Simulation summary

Within r2SCAN+rVV10, Br2CePPu in P3m1 is found to have an interband contribution to ε_2 at 3 eV of 4.6 and an interband contribution to ε_2 at 5 eV of 4.1. Within r²SCAN, CoNiP in F-43m is found to have an interband contribution to ε_2 at 0.75 eV of 27. Within r2SCAN+rVV10, Sc2S3-type ytterbium sesquiselenide is found to have an interband contribution to ε_2 at 2 eV of 1.4. CeCuSn in P63/mmc was studied in r²SCAN, where its interband contribution to ε_2 at 3 eV equals 9.6 and its interband contribution to ε_2 at 5 eV equals 10.